Calculated properties

ωB97X-D3(BJ) run on reaction TaF5(g) + SiH4(g) → Ta(SiH3)F4(g) + HF(g) finished: Ta-Si distance (new bond in the first product) = 2.62 Å, Ta-Si Mayer bond order (new bond in the first product) = 0.99, Hirshfeld charge on the Ta in the first product = 0.83 e, H-F distance (new bond in the second product) = 0.93 Å, H-F Mayer bond order (new bond in the second product) = 0.97
ωB97X-D3(BJ) run on the gas-phase silylation Ta((CH3)3CN)(N(CH3)2)3 + Si2H6 → Ta((CH3)3CN)(N(CH3)2)2(SiH3) + SiH3N(CH3)2 finished: Ta-Si distance (new bond in the first product) = 2.63 Å, Ta-Si Mayer bond order (new bond in the first product) = 0.94, Hirshfeld charge on the Ta in the first product = 0.56 e, Si-N distance (new bond in the second product) = 1.72 Å, Si-N Mayer bond order (new bond in the second product) = 1.11, Hirshfeld charge on the Si in the second product = 0.34 e